Calculated properties

formula	case	functional	∠H–Si–H [deg]
gaseous SiH2F2⁺	doublet, cation of: difluorosilane	ωB97X-D3(BJ)	93